{"formula": "NaPbAuS₂", "sg": "#13", "xc": "r²SCAN + spin-orbit coupling", "spin splitting ΔEVB [meV]": 0.00, "spin-splitting parameter α of the valence band [eV Å]": 0.00, "SOC-induced conduction-band spin splitting [meV]": 0.00, "conduction-band spin-splitting constant α [eV Å]": 0.00}
{"formula": "RbCu3Sc2S5", "sg": "Cmcm", "xc": "r²SCAN + spin-orbit coupling", "spin splitting ΔEVB [meV]": 0.00, "spin-splitting parameter α of the valence band [eV Å]": 0.00, "SOC-induced conduction-band spin splitting [meV]": 0.00, "conduction-band spin-splitting constant α [eV Å]": 0.00}
{"formula": "ZnAl₂(SeO₃)₄", "sg": "#7", "xc": "r²SCAN + spin-orbit coupling", "spin splitting ΔEVB [meV]": 0.00, "SOC-induced conduction-band spin splitting [meV]": 10, "conduction-band spin-splitting constant α [eV Å]": 0.06}
{"formula": "Cs2SnI2Cl4", "sg": "I4/mmm", "xc": "r²SCAN + spin-orbit coupling", "spin splitting ΔEVB [meV]": 0.00, "spin-splitting parameter α of the valence band [eV Å]": 0.00, "SOC-induced conduction-band spin splitting [meV]": 0.00, "conduction-band spin-splitting constant α [eV Å]": 0.00}
{"formula": "Na3Rh3SnO8", "sg": "R-3m", "xc": "r²SCAN + spin-orbit coupling", "spin splitting ΔEVB [meV]": 0.00, "spin-splitting parameter α of the valence band [eV Å]": 0.00, "SOC-induced conduction-band spin splitting [meV]": 0.00, "conduction-band spin-splitting constant α [eV Å]": 0.00}
{"formula": "Na2IrH5", "sg": "Pnma", "xc": "r²SCAN + spin-orbit coupling", "spin splitting ΔEVB [meV]": 0.00, "spin-splitting parameter α of the valence band [eV Å]": 0.00, "SOC-induced conduction-band spin splitting [meV]": 0.00, "conduction-band spin-splitting constant α [eV Å]": 0.00}
{"formula": "Ba(ClO₄)₂", "sg": "#70", "xc": "r²SCAN + spin-orbit coupling", "spin splitting ΔEVB [meV]": 0.00, "spin-splitting parameter α of the valence band [eV Å]": 0.00, "SOC-induced conduction-band spin splitting [meV]": 0.00, "conduction-band spin-splitting constant α [eV Å]": 0.00}
{"formula": "Ag₆W₃O₈(TeO₃)₄", "sg": "#15", "xc": "r²SCAN + spin-orbit coupling", "spin splitting ΔEVB [meV]": 0.00, "spin-splitting parameter α of the valence band [eV Å]": 0.00, "SOC-induced conduction-band spin splitting [meV]": 0.00, "conduction-band spin-splitting constant α [eV Å]": 0.00}